B6Ba7O18Rh [#148] by DFT-r2SCAN -> cell volume per atom 15 A^3/atom
Ru4RhPt4 [I4/mmm] by DFT-r2SCAN -> computed bandgap 0.0 eV